{"compound": "KBa2O6I", "space_group": "R-3", "system": "neutral K-on-Ba antisite, 30-atom cell", "method": "PBEsol", "theoretical largest gap near E_F [eV]": 2.894, "theoretical occupied-unoccupied gap [eV]": 0.000}
{"compound": "TiCoAl", "space_group": "#107", "system": "(1 0 0) surface, 4.2-Å-thick slab", "method": "BEEF-vdW", "total magnetic moment per atom [μ_B/atom]": 0.54}